| Compound | Space group | Method | Result |
|---|---|---|---|
| BeSr2O3(010) slab | #15 | r²SCAN | surface energy 0.86 J/m² |
| AlCoFe4(110) slab | #123 | r²SCAN | work function 4.81 eV |
| PtBaSi | #198 | r²SCAN | shear modulus 31 GPa; Young's modulus 83 GPa |
| CuPS | #60 | r²SCAN | mass that the first step gives off as S 5.1 % |